Computed values

Calculations on tetragonal In6Ir4Sr (I-42m, No. 121) with r²SCAN yield a V_zz(Sr) of 8.63 ×10²¹ V/m², an EFG asymmetry (Sr) of 0.00, a magnitude of C_Q(Sr) of 63.7 MHz and a highest Sr NQR frequency of 10.6 MHz. With r²SCAN+rVV10, we obtain for orthorhombic TcOCl2 (Immm, No. 71) a V_zz(Tc) of -18.5 ×10²¹ V/m², an EFG asymmetry (Tc) of 0.04, a magnitude of C_Q(Tc) of 57.6 MHz, a highest Tc NQR frequency of 9.60 MHz, a V_zz(Cl) of -16.5 ×10²¹ V/m² and an EFG asymmetry (Cl) of 0.14. Calculations on W2Mo (I4/mmm) with r²SCAN yield a V_zz(W) of -1.06 ×10²¹ V/m², an EFG asymmetry (W) of 0.00, a V_zz(Mo) of 1.04 ×10²¹ V/m², an EFG asymmetry (Mo) of 0.00, a magnitude of C_Q(Mo) of 0.552 MHz and a highest Mo NQR frequency of 0.166 MHz. With r²SCAN, we obtain for ZrRh2Zn (P4/mmm) a V_zz(Zr) of 0.16 ×10²¹ V/m², an EFG asymmetry (Zr) of 0.00, a magnitude of C_Q(Zr) of 0.687 MHz, a highest Zr NQR frequency of 0.206 MHz, a V_zz(Rh) of -8.49 ×10²¹ V/m² and an EFG asymmetry (Rh) of 0.53. With r²SCAN, we obtain for orthorhombic Al8Fe2Eu (Pbam, No. 55) a V_zz(Eu) of -8.23 ×10²¹ V/m², an EFG asymmetry (Eu) of 0.42, a magnitude of C_Q(Eu) of 180 MHz and a highest Eu NQR frequency of 52.2 MHz. With r²SCAN+rVV10, we obtain for monoclinic LiRbGe2Cl6 (C2/c, No. 15) a V_zz(Rb) of -2.85 ×10²¹ V/m², an EFG asymmetry (Rb) of 0.52, a magnitude of C_Q(Rb) of 9.21 MHz, a highest Rb NQR frequency of 4.81 MHz, a V_zz(Li) of -0.047 ×10²¹ V/m² and an EFG asymmetry (Li) of 0.80. Calculations on C15 Pt2Ce with r²SCAN yield a V_zz(Ce) of 0.00 ×10²¹ V/m². Calculations on monoclinic InAgBaSe3 (P2_1/m, No. 11) with r²SCAN+rVV10 yield a V_zz(In) of -7.30 ×10²¹ V/m², an EFG asymmetry (In) of 0.33, a magnitude of C_Q(In) of 136 MHz and a highest In NQR frequency of 22.5 MHz. Calculations on orthorhombic Ca3GeAs4 (Pnma, No. 62) with r²SCAN+rVV10 yield a V_zz(Ge) of -2.81 ×10²¹ V/m², an EFG asymmetry (Ge) of 0.71, a magnitude of C_Q(Ge) of 13.3 MHz and a highest Ge NQR frequency of 2.13 MHz. Calculations on triclinic Ag2BaSbCl8 (P-1, No. 2) with r²SCAN+rVV10 yield a V_zz(Sb) of 4.01 ×10²¹ V/m², an EFG asymmetry (Sb) of 0.48, a magnitude of C_Q(Sb) of 52.7 MHz and a highest Sb NQR frequency of 15.2 MHz. Calculations on monoclinic PdK2Br4Cl2 (C2/m, No. 12) with r²SCAN+rVV10 yield a V_zz(K) of -0.56 ×10²¹ V/m², an EFG asymmetry (K) of 0.02, a magnitude of C_Q(K) of 0.823 MHz, a highest K NQR frequency of 0.412 MHz, a V_zz(Br) of 54.7 ×10²¹ V/m² and an EFG asymmetry (Br) of 0.03. With r²SCAN, we obtain for rhombohedral PbInRh3S2 (R-3m, No. 166) a V_zz(Rh) of 1.61 ×10²¹ V/m², an EFG asymmetry (Rh) of 0.38, a V_zz(In) of 23.0 ×10²¹ V/m², an EFG asymmetry (In) of 0.00, a magnitude of C_Q(In) of 430 MHz and a highest In NQR frequency of 71.6 MHz.